First-principles data

According to HSE06, WS$_{3}$ (space group P4/ncc) has a computed smallest direct gap of 1.349 eV. At the HSE06@PBE level, a sheet of In4TeSeS2 (space group Pm, No. 6) (2 layers) shows a computed band-gap energy of 1.53 eV. At the HSE06@PBE level, a sheet of Janus SnSSe (space group P3m1) (1 layer) (remark: doubtful) shows an electron affinity (EA) of 4.83 eV. At the PBE level, a neutral Cu-on-In antisite in Cu2InGaO4 (space group P-6m2) (48-atom cell) shows a net μ$_{spin}$ per cell of 2 μB and a max. atomic spin moment m$_{s}$ of 0.780 μB.